{"formula": "AgIn", "sg": "P-3m1", "case": "+3% biaxial strain in the (0001) plane", "xc": "AM05", "volume per atom [Å³ per atom]": 21.1}